First-principles data

r²SCAN+rVV10 run on Rb3LiCu2Cl8 (space group C2/m) finished: calculated band-gap energy = 0.3 eV
HSE06 run on GdCu2InO4 (space group P-3m1) finished: calculated band-gap energy = 1.8 eV
HSE06 run on Ni5SiSe2 (space group I4/mmm) finished: calculated band-gap energy = 0.0 eV
HSE06 run on CuSO4·H2O (space group P-1) finished: calculated band-gap energy = 4.2 eV
HSE06 run on Ba7Ti2Ta4O21 (space group R-3m) finished: calculated band-gap energy = 4.3 eV
HSE06 run on Sr2PdGe (space group Amm2) finished: calculated band-gap energy = 0.0 eV
HSE06 run on MnCo3Ge2 (space group P-3m1) finished: calculated band-gap energy = 0.0 eV
HSE06 run on Li3Co(CO3)(PO4) (space group P21/m) finished: calculated band-gap energy = 4.9 eV